Simulation summary

Within ωB97X-D3(BJ), gaseous PbBr2⁻ (doublet, anion of: lead dibromide) is found to have a distance from central Pb to ligand Br of 2.714 Å and a Br-Pb-Br bond angle of 100 degrees.